- HCl on η2-CuAl(001) with mixed Al/Cu termination (cell axes ordered b < c < a): rev-vdW-DF2 (remark: this method missed its lab check on binding energies) harmonic Gibbs free energy of adsorption at 10 Pa and 200 °C 0.65 eV, harmonic Gibbs free energy of adsorption at 10 Pa and 300 °C 0.85 eV, harmonic Gibbs free energy of adsorption at 10 Pa and 400 °C 1.05 eV
- adsorbed CH₃C(CH₂)NH₂ on Pt(111): r2SCAN+rVV10//rev-vdW-DF2 (remark: the same calculation in rev-vdW-DF2 missed its lab check on binding energies) harmonic Gibbs free energy of adsorption at 10 Pa and 200 °C -0.94 eV, harmonic Gibbs free energy of adsorption at 10 Pa and 300 °C -0.63 eV, harmonic Gibbs free energy of adsorption at 10 Pa and 400 °C -0.33 eV
- HCHO adsorbed on Al-terminated D023-ZrAl3(110): optB88-vdW//rev-vdW-DF2 (remark: the same calculation in rev-vdW-DF2 missed its lab check on binding energies) harmonic Gibbs free energy of adsorption at 10 Pa and 200 °C -0.69 eV, harmonic Gibbs free energy of adsorption at 10 Pa and 300 °C -0.44 eV, harmonic Gibbs free energy of adsorption at 10 Pa and 400 °C -0.19 eV
- Si-terminated HfSi(210) (lattice constants b < c < a) with adsorbed CH₃Br: RPBE//rev-vdW-DF2 (remark: the same calculation in rev-vdW-DF2 missed its lab check on binding energies) harmonic Gibbs free energy of adsorption at 10 Pa and 200 °C 0.80 eV, harmonic Gibbs free energy of adsorption at 10 Pa and 300 °C 1.02 eV, harmonic Gibbs free energy of adsorption at 10 Pa and 400 °C 1.24 eV